r2SCAN+rVV10 run on (001)-oriented anatase TiO2 after surface hydroxylation (4.7 × 10¹⁴ terminal OH groups/cm²), surface Ti atom (bonded to 5 O, and to O of the adsorbate; 1.6 Å below the adsorbate-free surface's top heavy atom) beside intact adsorbed H2O2, coverage 0.78 × 10¹⁴ cm⁻² (remark: the real surface's full reconstruction is left out) finished: smallest bond length d(Ti–O) = 1.82 Å, longest Ti–O bond length = 1.96 Å, bond length between surface Ti and adsorbate O = 2.26 Å